Within r2SCAN meta-GGA, Ba6PtO5 [C2/m] is found to have an electron density-of-states effective mass of 1.8 m0, an effective density of states for electrons at room temperature of 5.8e+19 per cm³, an energy offset of the second conduction band from the first of 0.19 eV, a hole eff. mass of 1.0 m0, a valence band DOS mass of 3.7 m0 and a valence band effective density of states N_v at room temperature of 1.8e+20 per cm³.

ZnMnF4 [Cc] was studied in r2SCAN+U, where its electron density-of-states effective mass equals 0.48 m0, its effective density of states for electrons at room temperature equals 8.4e+18 per cm³, its energy of the next same-spin conduction band above the lowest conduction band equals 2.29 eV, its hole eff. mass equals 6.0 m0, its valence band DOS mass equals 15 m0 and its valence band effective density of states N_v at room temperature equals 1.4e+21 per cm³.

Within r2SCAN meta-GGA, BiCdVO5 [Pna2_1] is found to have an electron density-of-states effective mass of 2.7 m0, an effective density of states for electrons at room temperature of 1.1e+20 per cm³, an energy offset of the second conduction band from the first of 0.00 eV, a hole eff. mass of 2.5 m0, a valence band DOS mass of 2.7 m0 and a valence band effective density of states N_v at room temperature of 1.1e+20 per cm³.

Fr2KI3 [P-3m1] was studied in r2SCAN+rVV10, where its electron density-of-states effective mass equals 0.33 m0, its effective density of states for electrons at room temperature equals 4.7e+18 per cm³, its energy offset of the second conduction band from the first equals 1.22 eV, its hole eff. mass equals 4.2 m0, its valence band DOS mass equals 5.5 m0 and its valence band effective density of states N_v at room temperature equals 3.2e+20 per cm³.

CuAs2F8 [C2/m] was studied in r2SCAN+rVV10, where its electron density-of-states effective mass equals 24 m0, its effective density of states for electrons at room temperature equals 3e+21 per cm³, its energy of the next same-spin conduction band above the lowest conduction band equals 2.99 eV, its hole eff. mass equals 9.0 m0, its valence band DOS mass equals 11 m0 and its valence band effective density of states N_v at room temperature equals 9.2e+20 per cm³.

LiNbCoAl [F-43m] was studied in r2SCAN meta-GGA, where its electron density-of-states effective mass equals 0.84 m0, its effective density of states for electrons at room temperature equals 1.9e+19 per cm³, its energy offset of the second conduction band from the first equals 0.14 eV, its hole eff. mass equals 0.40 m0, its valence band DOS mass equals 1.4 m0 and its valence band effective density of states N_v at room temperature equals 4.2e+19 per cm³.

K4NaCuAs2 [P6_3/mmc] was studied in r2SCAN+rVV10, where its electron density-of-states effective mass equals 0.26 m0, its effective density of states for electrons at room temperature equals 3.4e+18 per cm³, its energy offset of the second conduction band from the first equals 0.80 eV, its hole eff. mass equals 3.2 m0, its valence band DOS mass equals 10 m0 and its valence band effective density of states N_v at room temperature equals 8.4e+20 per cm³.

Within r2SCAN meta-GGA, SrZr4N6 [Cmcm] is found to have an electron density-of-states effective mass of 0.91 m0, an effective density of states for electrons at room temperature of 2.2e+19 per cm³, an energy offset of the second conduction band from the first of 0.00 eV, a hole eff. mass of 1.4 m0, a valence band DOS mass of 2.4 m0 and a valence band effective density of states N_v at room temperature of 9.3e+19 per cm³.

Within r2SCAN+U, BaNiF5 [P212121] is found to have an electron density-of-states effective mass of 12 m0, an effective density of states for electrons at room temperature of 1e+21 per cm³, an energy of the next same-spin conduction band above the lowest conduction band of 0.00 eV, a separation between E_c↑ and E_c↓ of 1.52 eV, a hole eff. mass of 4.9 m0 and a valence band DOS mass of 3.0 m0.

Zn2BeO3 [Imm2] was studied in r2SCAN meta-GGA, where its electron density-of-states effective mass equals 0.31 m0, its effective density of states for electrons at room temperature equals 4.4e+18 per cm³, its hole eff. mass equals 1.3 m0, its valence band DOS mass equals 2.3 m0, its valence band effective density of states N_v at room temperature equals 8.8e+19 per cm³ and its energy separation between the two highest valence bands equals 0.11 eV.

Within r2SCAN+rVV10, Cs2S2 [P41212] is found to have an electron density-of-states effective mass of 5.1 m0, an effective density of states for electrons at room temperature of 2.9e+20 per cm³, an energy offset of the second conduction band from the first of 0.00 eV, a hole eff. mass of 3.4 m0, a valence band DOS mass of 2.9 m0 and a valence band effective density of states N_v at room temperature of 1.2e+20 per cm³.

C16H32In2N4 [P-1] was studied in r2SCAN+rVV10, where its electron density-of-states effective mass equals 4.5 m0, its effective density of states for electrons at room temperature equals 2.4e+20 per cm³, its energy offset of the second conduction band from the first equals 0.26 eV, its hole eff. mass equals 2.8 m0, its valence band DOS mass equals 3.3 m0 and its valence band effective density of states N_v at room temperature equals 1.5e+20 per cm³.

Within r2SCAN+U, YCoF5 [C2/c] is found to have an electron density-of-states effective mass of 25 m0, an effective density of states for electrons at room temperature of 3.1e+21 per cm³, an energy of the next same-spin conduction band above the lowest conduction band of 0.99 eV, a hole eff. mass of 42 m0, a valence band DOS mass of 21 m0 and a valence band effective density of states N_v at room temperature of 2.4e+21 per cm³.

Within r2SCAN+U, hexagonal CsNiF3 [P63/mmc] is found to have an electron density-of-states effective mass of 19 m0, an effective density of states for electrons at room temperature of 2e+21 per cm³, an energy of the next same-spin conduction band above the lowest conduction band of 0.00 eV, a separation between E_c↑ and E_c↓ of 0.70 eV, a hole eff. mass of 10 m0 and a valence band DOS mass of 12 m0.

Li2MgSi [P-43m] was studied in r2SCAN meta-GGA, where its electron density-of-states effective mass equals 1.5 m0, its effective density of states for electrons at room temperature equals 4.5e+19 per cm³, its energy offset of the second conduction band from the first equals 0.00 eV, its hole eff. mass equals 0.28 m0, its valence band DOS mass equals 2.0 m0 and its valence band effective density of states N_v at room temperature equals 7.1e+19 per cm³.

C9H19ClN2O2S2Si [Pc] was studied in r2SCAN+rVV10, where its electron density-of-states effective mass equals 15 m0, its effective density of states for electrons at room temperature equals 1.5e+21 per cm³, its energy offset of the second conduction band from the first equals 0.00 eV, its hole eff. mass equals 5.1 m0, its valence band DOS mass equals 6.7 m0 and its valence band effective density of states N_v at room temperature equals 4.4e+20 per cm³.